{"compound": "Si(111):H with one H on every atop site", "system": "those unreacted Si-H bonds that were held in place (5 per cell) around the step Si-H* + MoO2Cl2 → Si-MoO2Cl* + HCl, in-plane cell area of 1.2 nm²", "method": "finite-field PBEsol", "remark": "not checked against measurements; each bond is taken as a local mode", "total integrated IR intensity of their stretching bands before the step (out-of-plane polarization) [km/mol]": 57}